Task: estimate the HSE06 result for rhombohedral CdIn₄P₄Se in R3m.
Answer: calculated band gap 1.25 eV